Simulation summary

Task: estimate the r2SCAN result for ScZr2 (P63/mmc, #194).
Answer: computed bandgap energy 0.00 eV

As measured, TiO2 (TiO2(B)) has a band gap of 3.0 eV (n-type).
Q: What does r2SCANh give for TiO2 (Pbcn)?
A: The computed bandgap energy is 3.60 eV.